Computed values

compound & symmetry & theory & remark & formation energy [eV/atom] \\
\hline
SrAuZn$_{2}$Sn & No. 107 & PET-OMat-S (machine-learned potential) & - & -0.44 \\
ordered Ba$_{0.5}$Ca$_{0.5}$Au & No. 123 & r²SCAN & - & -0.78 \\
Y$_{4}$Ni$_{3}$PdSi$_{2}$ & No. 8 & PET-OMat-S (machine-learned potential) & - & -0.71 \\
Rb2Cd2OSeS & P-1 & PBEsol & - & -1.01 \\
SrCaRu2Pb4O12 & P-1 & PBEsol & - & -1.51 \\
Sb$_{3}$Se$_{4}$ & No. 166 & r2SCAN+D3(BJ) & - & -0.17 \\
LaCu2InO4 & P-3m1 & r2SCAN+rVV10 & - & -1.83 \\
BaS$_{3}$ & No. 41 & PET-MAD-S 1.6+D3(BJ) (machine-learned potential) & - & -1.39 \\
TaNb$_{2}$Ag$_{6}$ & No. 166 & r2SCAN+D3(BJ)+SOC & - & 0.28 \\
Ba$_{5}$Ga$_{2}$Bi$_{5}$ & No. 12 & r²SCAN & - & -0.88 \\
Mg$_{3}$PdAl & No. 59 & BEEF-vdW & doubtful: it relaxed to a cell whose proportions differ from the given one's by over 8% & -0.31 \\
MgSc$_{4}$C$_{2}$S & No. 187 & r2SCAN+D3(BJ) & - & -1.06 \\
MgTa$_{2}$Se$_{2}$S$_{2}$ & No. 58 & SOGGA & - & -1.10 \\
Zr$_{6}$PdIn & No. 139 & HSE06 & doubtful: it includes the strain energy of another functional's geometry & -0.27 \\
HfTi$_{2}$V$_{2}$N$_{5}$ & No. 139 & optPBE-vdW & doubtful: it includes the strain energy of another functional's geometry & -1.54 \\
Sr3TaNbO8 & R3m & mBEEF & - & -3.24 \\
HfZr2Pt3Al3 & Amm2 & PET-MAD-S 1.6 (machine-learned potential) & doubtful: it relaxed to a cell whose proportions differ from the given one's by over 8% & -1.14 \\
Co$_{3}$NiCu$_{3}$ & No. 107 & PBEsol & - & 0.08 \\
ordered Sn$_{0.25}$Si$_{0.25}$Ge$_{0.5}$ & No. 44 & r²SCAN & - & 0.09 \\
TiRuRhZn & No. 216 & PET-OMat-S (machine-learned potential) & - & -0.54 \\
Sc$_{5}$AgS$_{8}$ & No. 216 & PET-OMat-S (machine-learned potential) & - & -1.70 \\
FeTaNbO6 & Cm & r²SCAN & - & -2.64 \\
SrTcO$_{3}$ & No. 12 & HSE06 & - & -2.09 \\
Fe$_{2}$Pt$_{2}$Ni$_{3}$ & No. 139 & PBEsol & - & -0.04 \\
PuB$_{12}$ & No. 225 & PET-OMat-S (machine-learned potential) & - & -0.23 \\
ordered Ta$_{0.5}$Nb$_{0.5}$N & No. 187 & PBEsol & - & -1.37 \\
Ti7NbMo2Ni2 & I4mm & SOGGA & - & -0.13 \\
BaAuIn3 & I4mm & r2SCAN+D3(BJ) & - & -0.61 \\
CoAl$_{2}$Si$_{2}$ & No. 12 & HSE06 & doubtful: it includes the strain energy of another functional's geometry & -0.18 \\
Ga$_{5}$N$_{2}$As$_{2}$Sb & No. 160 & MACE-MPA-0 (machine-learned potential) & - & -0.05 \\
La$_{8}$As$_{3}$PSe$_{4}$ & No. 5 & AM05 & doubtful: it includes the strain energy of another functional's geometry & -1.84 \\
Au$_{6}$In$_{2}$Bi$_{3}$Sb & No. 6 & HSE06 & doubtful: it includes the strain energy of another functional's geometry & -0.10 \\